Compound  Space group  Case  Theory  Formation energy [eV/atom]  observed
perovskite CrNdO$_{3}$  -  -  DFT-r2SCAN  -3.14  -
Zn3N2  P63/mmc  no spin  DFT-r2SCAN  -0.01  Zn3N2 (cubic D5_3 type, Ia-3): formation enthalpy -22.2 kJ/mol (298 K)